DFT results

Crystal, Space group, Functional, Result
NpNb₂O₈, C2/m, DFT-r2SCAN, mean atomic volume 12.3 A^3/atom
Ni₃ZnGa₂, P4/mmm, DFT-r2SCAN, electron occupation of the 4p subshell per gallium atom 2.5; Ga 4p-band center vs. EF (occupied states) -4.74 eV
La₃Rh₃Bi₄, I-43d, r²SCAN+rVV10, optical reflectivity R at 450 nm 43 %; optical reflectivity R at 550 nm 41 %; optical reflectivity R at 633 nm 35 %; optical reflectivity R at 650 nm 35 %
MgPd₄Sb, C2/m, DFT-r2SCAN, Fermi-level DOS projected onto Pd 4d orbitals (per eV per Pd atom) 0.33; Fermi-level DOS projected onto Sb 5s orbitals (per eV per Sb atom) 0.10; Fermi-level DOS projected onto Sb 5p orbitals (per eV per Sb atom) 0.57